Formula; Symmetry; Case; Functional; Calculated electronic band gap [eV]
ordered Li3Sb0.5As0.5; P-6m2, no. 187; 1 + 1 superlattice; HSE06 hybrid DFT; 0.90
Nb2Ba2O7; C2/m, no. 12; +1.5% uniaxial strain along [010]; DD-RSH-CAM; 7.68